Within LAK on r2SCAN geometries, an O atom (bonded to 2 In and 2 Zn; 3.59 Å from the defect) at an O vacancy holding two H (charge +2; as one H on metal and a hydroxyl; the missing O was bonded to 3 In; nearest metals In at 2.0 Å, In at 2.1 Å, In at 2.3 Å, Zn at 3.1 Å and In at 3.2 Å) in InGaZnO4 (amorphous) (remark: such values missed their lab check; a learned potential made the glass) is found to have an oxygen-17 quadrupolar coupling C_Q of 1.94 MHz.